Calculated properties

## Sn5Ti3O16 (C2)
vdW-DF-C09 results
remark: doubtful: it includes the strain energy of another functional's geometry
enthalpy of formation: -2.36 eV per atom

## V2NAs (P63/mmc)
r²SCAN+rVV10 results
remark: doubtful: it includes the strain energy of another functional's geometry
enthalpy of formation: -0.89 eV per atom

## Sn2AuLi2 (I41/amd)
DFT-PBEsol results
enthalpy of formation: -0.48 eV per atom

## ScZr3Cu4 (P4/mmm)
optB88-vdW results
remark: doubtful: it includes the strain energy of another functional's geometry
enthalpy of formation: -0.19 eV per atom

## Pd2Ta3 (I4/mmm)
DFT-PBEsol results
enthalpy of formation: -0.31 eV per atom

## Pt2Ga2Al (P-3m1)
MS-PBEl results
remark: doubtful: it includes the strain energy of another functional's geometry
enthalpy of formation: -0.81 eV per atom

## Ga2AlNAs2 (P3m1)
MACE-MPA-0 (machine-learned potential) results
enthalpy of formation: -0.23 eV per atom

## Ag6BiSbS4Se4 (P1)
DFT-PBEsol results
enthalpy of formation: -0.05 eV per atom

## CuPt2Co (R3m)
PET-OMat-S (machine-learned potential) results
enthalpy of formation: -0.01 eV per atom

## CaSc4Ga5 (P4/mmm)
r²SCAN+D3(BJ) results
enthalpy of formation: -0.64 eV per atom

## Zn3AgCu2Sr3 (P-62c)
BEEF-vdW results
remark: doubtful: it includes the strain energy of another functional's geometry
enthalpy of formation: -0.17 eV per atom

## Zr5SeS3 (Cm)
DFT (r2SCAN) results
enthalpy of formation: -1.41 eV per atom

## SnGeSi2O8 (P1)
SevenNet-0 (machine-learned potential) results
enthalpy of formation: -2.17 eV per atom

## langasite-type SnGa5La3O14
DFT-PBEsol results
enthalpy of formation: -2.50 eV per atom

## CoCuLuP2 (I-4m2)
DFT (r2SCAN) results
enthalpy of formation: -0.78 eV per atom

## Pt12SiGe3 (Cm)
DFT-PBEsol results
enthalpy of formation: -0.39 eV per atom